First-principles data

[r²SCAN] MnRhAs (P-62m), (10-10) slab, Mn-terminated, with As beneath: surface energy = 1.31 J/m2
[r2SCAN+rVV10] Ba3GaS4Br (Pnma), (010) slab, Ba-terminated, with S beneath: surface energy = 0.54 J/m2
[r2SCAN+U+rVV10] CsWCl6 (C2/c), (133) slab, terminated by 2 Cl (out of CsWCl6), with CsWCl4 (out of CsWCl6) and CsWCl6 beneath: surface energy = 0.17 J/m2
[r²SCAN] Ca5Ir3O12 (P-62m), (10-10) slab, O-terminated, with O and CaIr beneath: surface energy = 0.97 J/m2
[r2SCAN+U] Ba3Cr2O8 (C2), (001) slab, Ba-terminated, with 3 O beneath: surface energy = 0.53 J/m2
[r2SCAN+rVV10] CsScCl3 (P63/mmc), (11-20) surface, ending in half a plane of Cl over CsScCl: surface energy = 0.26 J/m2
[r2SCAN+rVV10] ZnBeTe2 (I-42d), (110) slab, Te-terminated, with ZnBe beneath: surface energy = 0.50 J/m2
[r²SCAN] GaAsO4 (C222_1), (011) slab, terminated by a half layer of O, with O beneath: surface energy = 0.79 J/m2
[r2SCAN+rVV10] Sr5CaSe6 (C2/m), (10-1) surface, ending in Sr5CaSe6 over Sr5CaSe6: surface energy = 0.52 J/m2
[r²SCAN] Cs3La(N3)6 (P-1), (001) slab, N-terminated, with N and CsN beneath: surface energy = 0.16 J/m2
[r²SCAN] ZnIrF6 (R-3), (01-12) surface, ending in F over 2 F: surface energy = 0.34 J/m2
[r²SCAN] CuRuF6 (P-1), (10-1) surface, ending in half a plane of F over 2 F and CuRu: surface energy = 0.32 J/m2